Calculated properties

When monoclinic In2GeSiO7 [Cm, monoclinic] is calculated with r2SCAN (remark: doubtful: it includes the strain energy of another functional's geometry), the ΔE_f is -2.2 eV/atom.

When hexagonal Ge3As4 [P63/m, hexagonal] is calculated with PBE (remark: doubtful), the ΔE_f is 0.2 eV/atom.

When MoNbVSi6 [P2] is calculated with rev-vdW-DF2, the ΔE_f is -0.4 eV/atom.

When tetragonal InLiO [P4/mmm, tetragonal] is calculated with LDA, the ΔE_f is -1.4 eV/atom.

When trigonal ReMoS3Se [P3m1, trigonal] is calculated with rev-vdW-DF2, the ΔE_f is -0.6 eV/atom.

We ran PW91 on monoclinic MnCoB2 [P21/m, monoclinic] (remark: doubtful: it includes the strain energy of another functional's geometry) and found that its ΔE_f is -0.4 eV/atom.

When rhombohedral InGaSeTe [R3m, rhombohedral] is calculated with LDA, the ΔE_f is -0.4 eV/atom.

We ran revTPSS on BaSnPCl [R3m] (remark: doubtful: it includes the strain energy of another functional's geometry) and found that its ΔE_f is -1.2 eV/atom.

We ran LDA on tetragonal HfTiN2 [P4/nmm, tetragonal] (remark: doubtful: it includes the strain energy of another functional's geometry) and found that its ΔE_f is -2.4 eV/atom.

When monoclinic Pb3Ti2SnO9 [Cm, monoclinic] is calculated with SCAN (remark: doubtful: it includes the strain energy of another functional's geometry), the ΔE_f is -2.2 eV/atom.

When tetragonal Pb2ZrSnO6 [P4/mmm, tetragonal] is calculated with PBEsol (remark: doubtful: it includes the strain energy of another functional's geometry), the ΔE_f is -2.1 eV/atom.

We ran RPBE on orthorhombic Ag5PS4Cl2 [Amm2, orthorhombic] (remark: doubtful: it includes the strain energy of another functional's geometry) and found that its ΔE_f is -0.2 eV/atom.

When trigonal VPtSSe3 [P3m1, trigonal] is calculated with rev-vdW-DF2, the ΔE_f is -0.6 eV/atom.

When monoclinic Sc5InN6 [C2/m, monoclinic] is calculated with PBE, the ΔE_f is -1.5 eV/atom.

When orthorhombic LiLu4FeO8 [Cmmm, orthorhombic] is calculated with PBE+U, the ΔE_f is -3.2 eV/atom.

When cubic GeSiO3 [Pm-3m, cubic] is calculated with revPBE, the ΔE_f is -1.5 eV/atom.

When rhombohedral LiY3Pd2Cd2 [R-3m, rhombohedral] is calculated with revPBE, the ΔE_f is -0.3 eV/atom.

When hexagonal YZnSi [P-62m, hexagonal] is calculated with PW91 (remark: doubtful: it includes the strain energy of another functional's geometry), the ΔE_f is -0.5 eV/atom.

When rhombohedral PbB2SnO6 [R-3, rhombohedral] is calculated with PBE, the ΔE_f is -1.9 eV/atom.

We ran r2SCAN on cubic Zn4TeSe3 [P-43m, cubic] and found that its ΔE_f is -0.8 eV/atom.

When monoclinic Nb7NiSi8 [Pm, monoclinic] is calculated with LDA (remark: doubtful: it includes the strain energy of another functional's geometry), the ΔE_f is -0.5 eV/atom.

We ran PBEsol on rhombohedral GaAlNAs [R3m, rhombohedral] and found that its ΔE_f is -0.3 eV/atom.

We ran PET-OMat-S (machine-learned potential) on hexagonal NbReS4 [P-6m2, hexagonal] (remark: doubtful: it includes the strain energy of another functional's geometry) and found that its ΔE_f is -0.6 eV/atom.

When Gd5AgS8 [I-4] is calculated with PBE+U, the ΔE_f is -2.1 eV/atom.

When GeSi2C3 [P3m1] is calculated with PET-OMAD-S (machine-learned potential) (remark: doubtful: it includes the strain energy of another functional's geometry), the ΔE_f is 0.5 eV/atom.

We ran PBEsol on Nb2O5 [Pbam] and found that its ΔE_f is -2.6 eV/atom. Experimentally, Nb2O5 (monoclinic) has a formation enthalpy of -1897 kJ/mol (298 K).

We ran PBEsol on cubic CaSrTi2O6 [Fm-3m, cubic] and found that its ΔE_f is -3.2 eV/atom.

When InAlB2P4 [R3m] is calculated with PBE, the ΔE_f is 0.0 eV/atom.

When Nb3AsP2 [Cm] (Cm order with 25% unlike pairs) is calculated with PBE (remark: doubtful: it includes the strain energy of another functional's geometry), the ΔE_f is -0.9 eV/atom.

When trigonal Ge3Si2C3 [P3m1, trigonal] is calculated with PET-OMat-S (machine-learned potential), the ΔE_f is 0.4 eV/atom.

When TiWNb2Co8 [P3m1] is calculated with SevenNet-0 (machine-learned potential), the ΔE_f is -0.2 eV/atom.

We ran PBE on hexagonal Pt2Si3 [P63/mmc, hexagonal] (remark: doubtful: it includes the strain energy of another functional's geometry) and found that its ΔE_f is -0.5 eV/atom.